DFT results

clean (110) surface of RuAl, surface Ru atom (bonded to 6 Al and 4 Ru, and to 3 C and Ru of the adsorbate; 0.4 Å above the adsorbate-free surface's top heavy atom) beside reacted (benzene)(1,3-cyclohexadiene)ruthenium (split into C12H13Ru (on Al and Ru) and H (on Ru)), surface coverage 1.00 nm⁻²
functional: r2SCAN ΔSCF on r2SCAN+rVV10 geometries
remark: its lab check passed, but had no case like this; other products may be lower
Ru 3d5/2 chemical shift referenced to the substrate's own Ru 3d5/2 line: 0.68 eV
initial-state component of the Ru 3d5/2 binding energy shift with respect to the substrate line: 0.67 eV
screening component of the substrate-referenced ruthenium 3d5/2 binding-energy shift: 0.01 eV